Computed values

Formula & Symmetry & System & Theory & Result \\
\hline
LiMoOsAl & F-43m & under biaxial strain of +2.4% in the (001) plane & HSE06 & density of states within about 0.2 eV of the Fermi level 0.048 states/eV per atom; energy relative to the unstrained cell 14.16 meV/atom; mean in-plane stress, positive in tension 6.976 GPa \\
CsAuSe2O8 & P-1 & - & PBEsol & formation energy -0.8 eV per atom \\